At the vdW-DF level, B2NP in P-6m2, #187 (at a pressure of 4.5 GPa) shows a hole effective mass (harmonic mean over directions) of 0.143 m_e.

At the PBE level, ZrSiO4 in Amm2, #38 (remark: doubtful) shows a hole effective mass (harmonic mean over directions) of 2.287 m_e.